DFT results

Q: What does r2SCAN with semicore states give for a Zn atom (bonded to 4 O at 1.95 to 2.07 Å) (the lower in coupling of 2 such) in amorphous In-Zn oxide (In:Zn = 1:2) (defect-free, quenched sample 6) (remark: such values missed their lab check; a learned potential made the glass; the sign means little, as η is near 1)?
A: The ⁶⁷Zn quadrupole coupling constant (C_Q) is -17.5 MHz.